First-principles data

r2SCAN meta-GGA run on Si3C (11-20) (No. 160), thickness t = 8.2 Å finished: work function = 4.85 eV
WC run on RhPd, (110) film, about 8 Å thick ({100} on the underlying cubic axes), with Fe for the outermost Pd finished: work function = 4.51 eV
r2SCAN meta-GGA run on Cs2Pt3S2Se2 (110) (No. 42), thickness t = 11.2 Å finished: work function = 3.96 eV
DFT (PBE) run on NbTaC (P3m1), (11-20) surface, 4.7 Å film finished: work function = 3.52 eV
rev-vdW-DF2 run on PbHgTe2 (No. 156), two-dimensional (2D) nanosheet, thickness of 2 layers finished: work function = 5.36 eV
DFT (PBE) run on BeGeAs2 (11-20) (No. 156), thickness t = 5.7 Å finished: work function = 5.28 eV
DFT (PBEsol) run on GeNiSi (110) (No. 216), thickness t = 5.9 Å finished: work function = 4.90 eV
DFT-LDA run on Ni3Sn (100) (No. 59), thickness t = 6.3 Å finished: work function = 4.99 eV
DFT (PBE) run on zinc-blende HfC (110) (No. 216), thickness t = 8.8 Å (remark: doubtful) finished: work function = 3.02 eV; vs lab value: HfC (Fm-3m): work function = 3.4 eV
PBE+D3(BJ) run on 3R-NbS2, two-dimensional (2D) nanosheet, 1-layer finished: work function = 6.06 eV
r2SCAN+SOC run on RhGe (Pnma), (001) surface, 6.5 Å film finished: work function = 4.75 eV
DFT (PBE) run on Ni2B (101) (No. 140), thickness t = 8.0 Å finished: work function = 4.85 eV
DFT (PBEsol) run on NbN, (11-20) film, about 8 Å thick, with Hf for the outermost Nb finished: work function = 3.95 eV
DFT (PBE) run on ZrTiN2 (10-10) (No. 166), thickness t = 4.5 Å finished: work function = 3.92 eV
PW91 run on TaNbP4 (010) (No. 8), thickness t = 6.5 Å finished: work function = 4.31 eV
DFT (PBE) run on WMo2 (11-20) (No. 164), thickness t = 4.5 Å finished: work function = 4.44 eV